Computed values

r2SCAN+rVV10 predicts that a (001)-oriented Cr3C surface [#62] (6.7 Å thin film) has a density of states within about 0.2 eV of the Fermi energy of 0.648 states/eV per atom. DFT-PBEsol predicts that W2NiB2 [Immm] has a density of states within about 0.2 eV of the Fermi energy of 0.304 states/eV per atom. DFT-PBEsol gives CrIr5 [#38] a density of states within about 0.2 eV of the Fermi energy of 0.881 states/eV per atom, a modulus of rigidity (Hill average) of 178.0 GPa, a modulus of elasticity (Hill average) of 460.6 GPa, a VRH Poisson's ratio of 0.294, a speed of sound (longitudinal, polycrystalline) of 5.443 km s⁻¹ and an aggregate shear-wave velocity VS of 2.941 km s⁻¹. hybrid DFT (HSE06) predicts that MnFe2Ga [#225] (remark: not the ground state) has a density of states within about 0.2 eV of the Fermi energy of 0.354 states/eV per atom, a spin polarization near EF of -21.27 % and a maximum local spin moment of 2.902 Bohr magnetons. hybrid DFT (HSE06) predicts that a (110)-oriented FeNiZn2 surface [#123] (3.7 Å thin film) has a density of states within about 0.2 eV of the Fermi energy of 0.291 states/eV per atom and a maximum local spin moment of 2.951 Bohr magnetons. hybrid DFT (HSE06) gives the (11-20) surface of VW3CN3 [P3m1] (7.1 Å film) a density of states within about 0.2 eV of the Fermi energy of 0.251 states/eV per atom. hybrid DFT (HSE06) predicts that a (100)-oriented ScNiSn surface [#62] (9.9 Å thin film) has a density of states within about 0.2 eV of the Fermi energy of 0.318 states/eV per atom. DFT-PBEsol gives a (100)-oriented Ag2ZnIn surface [#139] (6.2 Å thin film) (remark: doubtful) a density of states within about 0.2 eV of the Fermi energy of 0.512 states/eV per atom. DFT (LDA) predicts that a (110)-oriented LaYAg2 surface [#225] (7.8 Å thin film) (remark: doubtful) has a density of states within about 0.2 eV of the Fermi energy of 1.213 states/eV per atom. DFT (r2SCAN) predicts that Zr4CN3 [P4/mmm] has a density of states within about 0.2 eV of the Fermi energy of 0.292 states/eV per atom. r2SCAN+rVV10+SOC gives a (0001)-oriented Ti6Bi2N surface [#164] (14.4 Å thin film) a density of states within about 0.2 eV of the Fermi energy of 1.098 states/eV per atom. PBEsol+D3(BJ) gives a (100)-oriented film of Mg3Si2 (ca. 8 Å thick, outermost magnesium exchanged for zinc) a density of states within about 0.2 eV of the Fermi energy of 0.326 states/eV per atom. HSE12s gives BaBi3 [#221] a density of states within about 0.2 eV of the Fermi energy of 0.547 states/eV per atom. hybrid DFT (HSE06) predicts that a (100)-oriented Ru3PtNi2 surface [#51] (7.4 Å thin film) has a density of states within about 0.2 eV of the Fermi energy of 0.851 states/eV per atom. hybrid DFT (HSE06) gives a (11-20)-oriented SrNbO3 surface [#167] (11.4 Å thin film) a density of states within about 0.2 eV of the Fermi energy of 0.274 states/eV per atom. BEEF-vdW predicts that a (100)-oriented film of SrCo2Ga2 (ca. 10 Å thick, outermost gallium exchanged for tin) has a density of states within about 0.2 eV of the Fermi energy of 0.782 states/eV per atom, a spin polarization near EF of -25.23 % and a maximum local spin moment of 1.106 Bohr magnetons. hybrid DFT (HSE06) predicts that the (10-10) surface of Sc3NiGa3Ge2 [P-62m] (17.2 Å film) has a density of states within about 0.2 eV of the Fermi energy of 0.313 states/eV per atom. r2SCAN+rVV10+SOC predicts that a (10-11)-oriented HfV6Sn6 surface [#191] (12.4 Å thin film) has a density of states within about 0.2 eV of the Fermi energy of 0.599 states/eV per atom. hybrid DFT (HSE06) predicts that a (010)-oriented film of IrCo (approximately 8 Å in thickness, {0001}-oriented in the parent hexagonal frame, platinum in place of the outermost cobalt) has a density of states within about 0.2 eV of the Fermi energy of 0.526 states/eV per atom, a spin polarization near EF of 12.57 % and a maximum local spin moment of 2.300 Bohr magnetons. DFT (r2SCAN) gives a (001)-oriented La4Ag2O surface [#139] (15.1 Å thin film) a density of states within about 0.2 eV of the Fermi energy of 0.834 states/eV per atom. optPBE-vdW gives a (100)-oriented PdAuAgIn surface [#119] (6.2 Å thin film) a density of states within about 0.2 eV of the Fermi energy of 0.376 states/eV per atom. hybrid DFT (HSE06) predicts that a (100)-oriented La4CoTe2 surface [#139] (4.8 Å thin film) has a density of states within about 0.2 eV of the Fermi energy of 0.875 states/eV per atom. DFT-PBEsol predicts that a (001)-oriented K2RuBr6 surface [#12] (11.8 Å thin film) has a density of states within about 0.2 eV of the Fermi energy of 0.592 states/eV per atom, a spin polarization near EF of -99.74 % and a maximum local spin moment of 1.328 Bohr magnetons. hybrid DFT (HSE06) predicts that a (10-10)-oriented CrRu3 surface [#194] (11.5 Å thin film) has a density of states within about 0.2 eV of the Fermi energy of 0.757 states/eV per atom.